When Zn2GaAsTe2 (space group Imm2) is calculated with r2SCAN+rVV10, the hole effective mass in the heaviest direction is 0.74 m_e, the vertical energy spacing from the valence band edge to the next band below is 0.03 eV, the smallest splitting between the lowest and next conduction bands near the conduction band minimum is 0.90 eV, the smallest energy separation to the next band among states near the valence band maximum is 0.00 eV, the magnitude of the exchange splitting of the conduction band edge is 0.00 eV and the magnitude of the exchange splitting of the valence band edge is 0.00 eV.
We ran r²SCAN on NaLiIn5 (space group P4/mmm) and found that its total solar absorptance of a smooth, flat surface is 16 %, its plasmonic FOM (−Re ε/Im ε) at 250 nm is 2.01, its reflectance at 250 nm is 71 %, its visible light transmission (VLT) at 10 nm film thickness is 20 %, its reflectance difference between polarizations at 250 nm is 4 points and its ratio of the two largest principal plasma energies (smaller/larger) is 0.93.
When mercury titanate (HgTiO3) (space group R-3c) is calculated with r²SCAN, the high-frequency relative permittivity is 7.61, the lowest optical phonon frequency at Γ is -161 cm-1 and the highest zone-centre vibrational frequency including the LO shift is 759 cm-1.
We ran r²SCAN on potassium tetrafluoroaluminate (KAlF4) (space group Cmcm) and found that its formation energy from the elements is -3.65 eV per atom.
When Na2CdZnF6 (space group R3) is calculated with r²SCAN, the formation energy from the elements is -2.70 eV per atom.
When SrGaGe (space group P-6m2) is calculated with r²SCAN, the V/N is 24.8 Å³ per atom.
We ran GGA-PBEsol on LiNi2Sn2 (space group P-6m2) and found that its formation energy from the elements is -0.21 eV per atom.
When BaMg2Sn2 (space group P4/nmm) is calculated with r2SCAN, for the best-conducting or the mean polarisation, the first plasmon energy Ep (best-conducting or mean polarisation) is 11.16 eV.
We ran r2SCAN+rVV10 on K2TiO2F2 (space group Fmm2) and found that its largest squared coupling factor of the longitudinal thickness mode is 48.2 %, its piezoelectric coefficient e33 along the direction of its maximum is 3.81 C/m2, its largest thin-film transverse piezoelectric coefficient e31,f is 9.50 C/m2, its max. harvester FoM e31,f²/ε is 86.7 GPa, its hydrostatic piezoelectric coefficient dh is 19.0 pC/N and its lowest principal piezoelectric d coefficient (E ∥ polar axis) is -5.4 pC/N.
When K2CaH4 (space group I4/mmm) is calculated with r2SCAN+rVV10, the dn_avg/dP is 10.01 10⁻³ per GPa, the highest photoelastic stress coefficient is 4.4 per TPa, the largest longitudinal-mode acousto-optic figure of merit is 1.36 10⁻¹⁵ s³/kg and the largest Brillouin scattering figure of merit n⁷p²/ρv is 61.7 10⁻⁹ m² s/kg.
When wolframite-type scandium tantalate is calculated with DD-r2SCANH with spin-orbit coupling, the theoretical band-gap energy is 6.60 eV.
We ran r2SCAN+rVV10, from the Fermi surface on MgZn2-type ScRe2 and found that its mean plasma frequency is 4.30 eV.
We ran GGA-PBEsol on LuPaTc2 (space group Fm-3m) and found that its V/N is 18.7 Å³ per atom.
When Li2FeO3 (space group Immm) is calculated with r2SCAN+U, the formation energy from the elements is -1.82 eV per atom.
We ran GGA-PBEsol on CrB-type vanadium monoboride and found that its resistivity of a square wire of width 8 nm at 300 K is 20.6 μΩ·cm.
We ran time-dependent LDA on IrBeAl (space group P4/nmm) and found that its main peak position of the TDDFT energy-loss function is 21.9 eV.
When scandium trihydride (ScH3) (space group R-3c) is calculated with r²SCAN, the theoretical band-gap energy is 1.21 eV.
When silver tetraiodomercurate (Ag2HgI4) (space group I-42m) is calculated with r²SCAN, the calculated density is 5.69 g/cm³, the signed distance to the hull of all other phases (positive above) is -3 meV/atom and the cohesive energy of the solid is 1.94 eV per atom. When Ag2HgI4 (I-4) is measured, the density is 5.93 g/cm³.
We ran r²SCAN on BaAuH3 (space group Pm-3m) and found that its formation energy from the elements is -0.38 eV per atom.
When Pb2PaO4Cl (space group P4/mmm) is calculated with r2SCAN+rVV10, the frequency of the highest optical mode at q = 0 neglecting LO–TO splitting is 585 cm-1, the phonon frequency ω of the strongest Raman-active mode with 120 < ω < 400 cm⁻¹ is 130 cm-1, the differential Raman cross-section per unit volume of the most intense peak between 120 and 400 cm⁻¹ is 465.2 10⁻⁹ per cm and steradian, the total Raman efficiency S_tot in the 120–400 cm⁻¹ window without LO lines is 642.0 10⁻⁹ per cm and steradian and the integrated intensity of the strongest Raman peak between 120 and 400 cm⁻¹ relative to the whole spectrum is 30 %.
When Sc2RuIn (space group P4/mmm) is calculated with r²SCAN, the room-temperature resistivity is 13.5 μΩ·cm.
We ran r2SCAN+D4 on PtHf2N2I4 (space group C2/m) and found that its theoretical band-gap energy is 0.95 eV.
When BeSi3P2 (space group I-4m2) is calculated with HSE, the theoretical smallest direct band-gap energy Eg,dir is 1.23 eV.
When GaNH2 (space group P-3m1) is calculated with HSE, the theoretical band-gap energy is 4.56 eV.
When CuBe2BS4 (space group Pmn21) is calculated with HSE, the theoretical smallest direct band-gap energy Eg,dir is 3.85 eV.
When Li2BaCd2Ge2 (space group R-3m) is calculated with r2SCAN+rVV10, the calculated density is 5.52 g/cm³, the signed distance to the hull of all other phases (positive above) is 27 meV/atom, the cohesive energy of the solid is 2.74 eV per atom and the DOS at EF is 0.13 per eV per atom.
When BiNbS2 (space group P-6m2) is calculated with r2SCAN, from the optical spectrum, the ħω_p (Drude) is 5.25 eV.
When TcBe2 (space group P-62m) is calculated with r²SCAN, the maximum local magnetic moment is 0.88 μB, the magnetization is 0.38 T, the magnitude of the spin polarization at the Fermi level is 35 % and the energetic preference for ferromagnetism over the lowest-lying alternative ordering is 25 meV per magnetic atom.
When AgAuH2S2 (space group Cmme) is calculated with r2SCAN+D4, the V/N is 18.7 Å³ per atom.
When LiCaAl3N4 (space group I41/a) is calculated with r2SCAN with independent particles and HSE06's gap, at 589 nm, the birefringence Δn at 589 nm for a photon energy below the direct gap is 0.054 and the refractive index at 589 nm (for photon energies below the direct gap) is 2.13.
We ran r2SCAN+rVV10 on TlGe2SbSe6 (space group P1) and found that its V/N is 28.9 Å³ per atom.
When Li12Zn3Al3Sn2 (space group R3m) is calculated with r²SCAN, the width of the spectral range with hyperbolic behavior is 0.00 eV, the chroma √(a*² + b*²) is 15, the CIE L* is 64, the a* value is 8, the CIE b* is -13 and the minimum plasma energy over polarizations is 3.58 eV.